Calculated properties

compound & symmetry & theory & calculated band gap with SOC [eV] \\
\hline
Bi2In2Se5 & No. 164 & hybrid DFT (HSE06) & 0.00 \\